Simulation summary

Q: What does CHGNet 0.3.0 (machine-learned potential) give for cubic neodymium monosulfide (space group Fm-3m, #225) (uniaxially strained by -1.2% along [001]) (remark: without LO-TO splitting)?
A: The top optical phonon is 192 cm-1.

Task: estimate the SevenNet-0 (machine-learned potential) result for rhombohedral Pb2Pd3Ge (space group R-3m, #166).
Answer: bulk modulus 87 GPa

Q: What does r²SCAN give for HfCo2 (space group Fd-3m) (on the lattice of TiCo2)?
A: The density of states within about 0.2 eV of the Fermi level is 0.870 states/eV per atom, the spin polarisation near the Fermi level is -43.07 % and the largest spin moment on one atom is 0.887 μB.

Q: What does GGA-PBEsol give for CuPt-ordered GaAlAs2 (space group R3m) (+1.5% uniaxial strain along [0001], other dimensions held) (remark: without LO-TO splitting)?
A: The top optical phonon is 349 cm-1.